Calculated properties

Al₃Mo₃Nb₂TaTi₃ (Cmm2, No. 35) by HSE06 hybrid DFT → calculated band gap 0.00 eV
K2Tl3InI6 (C2) by GGA-PBEsol (remark: without LO-TO splitting) → highest zone-center phonon frequency 115 cm⁻¹